Computed values

When Cd substituting for Au in CuAuO2 in I4122 (1 in 8) is calculated with r²SCAN+SOC, the density of states within about 0.4 eV of the Fermi level is 0.448 states/eV per atom.
When trigonal Mo₂Hf₂C₃Si in P3m1, No. 156 is calculated with r²SCAN-L, the density of states within about 0.4 eV of the Fermi level is 0.440 states/eV per atom.
We ran HSE06 hybrid DFT on As substituting for Sb (site 2 of 3) in La2Pd3AuSb4 in C222 (1 in 12) and found that its density of states within about 0.4 eV of the Fermi level is 0.296 states/eV per atom.
We ran DFT (PBEsol) on a neutral Rh-on-Bi antisite defect (5-fold site) in monoclinic Rh-Pt-Bi compound RhPt₂Bi₄ in C2/m, No. 12 (supercell size: 28 atoms) and found that its density of states within about 0.4 eV of the Fermi level is 0.610 states/eV per atom.
When ZrCo3Si2 in C2/m is calculated with HSE06 hybrid DFT, the density of states within about 0.4 eV of the Fermi level is 0.369 states/eV per atom.
We ran HSE06 hybrid DFT on orthorhombic chromium cobalt phosphide CrCoP in Pnma, No. 62 and found that its density of states within about 0.4 eV of the Fermi level is 0.219 states/eV per atom, its spin polarisation near the Fermi level is -19.18 % and its largest spin moment on one atom is 2.946 μB.
We ran r²SCAN+SOC on a neutral Al vacancy (site 4 of 5) in Ba2Al7Ge in P-4m2 (40-atom cell) and found that its density of states within about 0.4 eV of the Fermi level is 0.297 states/eV per atom.
We ran HSEsol on tetragonal ordered Ta₀.₅Nb₀.₅Mo₃ in P4/mmm, No. 123 and found that its density of states within about 0.4 eV of the Fermi level is 0.407 states/eV per atom.
When an In-on-Ge substitution (site 1 of 4) in tetragonal Ge₃C₂ in I-4m2, No. 119 (16.7% In-doped) is calculated with DFT (PBEsol), the density of states within about 0.4 eV of the Fermi level is 0.161 states/eV per atom.
When a neutral Rh monovacancy (site 1 of 3) in triclinic Ir-Rh compound Ir₂Rh₃ in P-1, No. 2 (supercell size: 30 atoms) is calculated with DFT-LDA, the density of states within about 0.4 eV of the Fermi level is 1.188 states/eV per atom.
We ran HSE06 hybrid DFT on a Si-on-Ge substitution in rhombohedral barium magnesium zinc germanide BaMg₂Zn₂Ge₂ in R-3m, No. 166 (sublattice concentration 1/8) (remark: doubtful) and found that its density of states within about 0.4 eV of the Fermi level is 0.199 states/eV per atom.
When a neutral Co monovacancy (site 7 of 7) in monoclinic Co₇PdSi₂Ge₂ in Pm, No. 6 (supercell size: 24 atoms) is calculated with r2SCAN meta-GGA, the density of states within about 0.4 eV of the Fermi level is 0.548 states/eV per atom, the spin polarisation near the Fermi level is -32.88 %, the net spin moment of the cell is 10.76 μB and the largest spin moment on one atom is 1.779 μB.
When tetragonal zinc copper sulfide ZnCuS₂ in P-4m2, No. 115 is calculated with DFT-LDA (remark: doubtful: the average over energy may be far from the value at the Fermi level itself, and can even change the other way), the density of states within about 0.4 eV of the Fermi level is 0.569 states/eV per atom.
When a neutral Co-on-Sc antisite in ScCoCuSn in F-43m (32-atom cell) is calculated with r2SCAN meta-GGA, the density of states within about 0.4 eV of the Fermi level is 0.532 states/eV per atom, the spin polarisation near the Fermi level is -46.69 %, the net spin moment of the cell is 12.36 μB and the largest spin moment on one atom is 1.881 μB.
When a neutral Ti-on-Cu antisite defect in orthorhombic Ti-Rh-Pd-Cu compound TiRhPdCu in Pmmm, No. 47 (supercell size: 32 atoms) is calculated with HISS, the density of states within about 0.4 eV of the Fermi level is 0.313 states/eV per atom.
We ran DFT (PBEsol) on Ag substituting for Sr (site 1 of 2) in SrAuP in P-6m2 (1 in 12) and found that its density of states within about 0.4 eV of the Fermi level is 0.178 states/eV per atom.